Q: What does PBEsol give for Cu2CdTiSTe3 in Cm?
A: The energy of formation is -0.35 eV per atom.

Q: What does HSE06 give for Mg2Hg2TeSe3 in Cm?
A: The energy of formation is -0.80 eV per atom.

Task: estimate the r2SCAN result for rhombohedral PbSi<sub>3</sub>CGe<sub>3</sub> in #160.
Answer: energy of formation 0.28 eV per atom

Task: estimate the PBEsol result for monoclinic InNaAs<sub>2</sub>O<sub>7</sub> in #5.
Answer: energy of formation -1.50 eV per atom

Task: estimate the BEEF-vdW result for triclinic Ga<sub>4</sub>Se<sub>2</sub>TeS<sub>3</sub> in #1.
Answer: energy of formation -0.59 eV per atom

Q: What does PBEsol give for SrAuH3 in R3m?
A: The energy of formation is -0.37 eV per atom.

Task: estimate the PBEsol+D3(BJ) result for Cs2AgAs in Cmcm.
Answer: energy of formation -0.39 eV per atom

Q: What does mBEEF give for trigonal BiHg<sub>4</sub>Sb<sub>7</sub> in #156?
A: The energy of formation is 0.02 eV per atom.

Task: estimate the PBEsol result for monoclinic Al<sub>2</sub>AgS<sub>3</sub>I in #8.
Answer: energy of formation -0.84 eV per atom

Task: estimate the r2SCAN result for orthorhombic SnCdCu<sub>2</sub>S<sub>2</sub>Se<sub>2</sub> in #42.
Answer: energy of formation -0.49 eV per atom

Task: estimate the SevenNet-l3i5 (machine-learned potential) result for tetragonal AgLaO in #129.
Answer: energy of formation -1.90 eV per atom

Q: What does r²SCAN+rVV10 give for rhombohedral Sn<sub>2</sub>CdAs<sub>2</sub> in #166?
A: The energy of formation is -0.10 eV per atom.

Q: What does SCAN give for tetragonal RhZr<sub>2</sub>Y in #99?
A: The energy of formation is -0.43 eV per atom.

Q: What does r2SCAN give for SrB2C2 in I4/mcm?
A: The energy of formation is -0.42 eV per atom.

Task: estimate the PET-OMAD-S (machine-learned potential) result for trigonal Cu<sub>3</sub>KSe<sub>2</sub> in #164.
Answer: energy of formation -0.36 eV per atom

Q: What does r²SCAN+SOC give for La3ZnN3 in P4/mmm?
A: The energy of formation is -1.23 eV per atom.

Q: What does MACE-MPA-0 (machine-learned potential) give for Ta2Nb2CN3 in Amm2?
A: The energy of formation is -0.87 eV per atom.

Q: What does LDA give for CuC2NH2I in P-1 (remark: doubtful: it includes the strain energy of another functional's geometry)?
A: The energy of formation is -0.17 eV per atom.

Task: estimate the r²SCAN+rVV10 result for orthorhombic Zn<sub>6</sub>Pd<sub>3</sub>Nb<sub>2</sub>Zr in #44.
Answer: energy of formation -0.31 eV per atom

Q: What does HSE06 give for D1a WNi<sub>4</sub>?
A: The energy of formation is 0.06 eV per atom.

Q: What does PET-MAD-S 1.6 (machine-learned potential) give for Al3PAs2 in Imm2?
A: The energy of formation is -0.65 eV per atom.

Q: What does PBEsol give for tetragonal Co<sub>2</sub>MgB<sub>2</sub> in #139?
A: The energy of formation is -0.34 eV per atom.

Q: What does PBEsol give for monoclinic CdPb<sub>3</sub>Se<sub>4</sub> in #12?
A: The energy of formation is -0.51 eV per atom.

Task: estimate the PBEsol result for trigonal Hg<sub>2</sub>Mg<sub>2</sub>S<sub>3</sub>Se in #156.
Answer: energy of formation -0.78 eV per atom

Task: estimate the PET-OMat-S (machine-learned potential) result for tetragonal InLa<sub>2</sub>CaN in #123.
Answer: energy of formation -0.88 eV per atom

Task: estimate the MACE-MPA-0+D3(BJ) (machine-learned potential) result for ZnScGaSe2STe in P1.
Answer: energy of formation -0.85 eV per atom

Q: What does r2SCAN give for monoclinic Ga<sub>3</sub>In<sub>2</sub>As<sub>4</sub>Sb in #8?
A: The energy of formation is -0.37 eV per atom.

Q: What does HSE06 give for Ti3InN in Cmmm (remark: doubtful: it includes the strain energy of another functional's geometry)?
A: The energy of formation is -0.93 eV per atom.

Task: estimate the LDA result for hexagonal ZnPtLa in #187.
Answer: energy of formation -0.82 eV per atom

Task: estimate the PBEsol result for tetragonal ZrNbGe<sub>2</sub>As<sub>2</sub> in #99.
Answer: energy of formation -0.68 eV per atom

Task: estimate the SCAN result for alpha-Ti<sub>3</sub>Au in #221.
Answer: energy of formation -0.44 eV per atom

Q: What does r²SCAN+D4 give for monoclinic Zn<sub>2</sub>SrF<sub>6</sub> in #12?
A: The energy of formation is -3.13 eV per atom.